Mg5Cd2O7 (I4/mmm), -3% biaxial strain in the (001) plane by GGA-PBE → electron band mass 0.28 m₀
Ge₃TiO₈ (C2/m, No. 12) by LDA+U → electron band mass 1.17 m₀
gallium vanadate (Cmmm, No. 65) by GGA-PBE → electron band mass 0.71 m₀
HfZr₃O₈ (P-4m2, No. 115) by GGA-PBE → electron band mass 0.88 m₀
AuScO2 (P63/mmc), -1.5% biaxial strain in the (0001) plane by GLLB-SC → electron band mass 0.64 m₀
PZT 50/50 (Pmm2, No. 25) by RPBE (remark: doubtful: it relaxed to a cell whose proportions differ from the given one's by over 8%) → electron band mass 1.32 m₀
LaLuV₂O₈ (I-4m2, No. 119) by GGA-PBE → electron band mass 1.18 m₀
Mg2PBr (R3m), -3% biaxial strain in the (11-20) plane, other dimensions held by GGA-PBE → electron band mass 0.19 m₀
SnSiO4 (Cc) by GGA-PBEsol → electron band mass 0.54 m₀
Hf2TiO6 (P-3m1), on the lattice of Hf2ZrO6 by PW91 → electron band mass 2.35 m₀
GeBi₂Te₄, atomically thin sheet, uniaxial ε = +1% along the shortest lattice translation by r²SCAN → electron band mass 0.11 m₀
HfZrS₃Se (P3m1, No. 156) by DFT-LDA (remark: doubtful: the gap is so narrow that the bands may be inverted) → electron band mass 0.48 m₀